First-principles data

With GGA-PBEsol, we obtain for In3GaAs3Sb (Pm) an average distance from the As site to its 4 nearest neighbors of 2.615 angstrom.
Calculations on monoclinic Ga₅InAs₆ (Cm, #8) with GGA-PBEsol yield an average distance from the As site to its 4 nearest neighbors of 2.484 angstrom.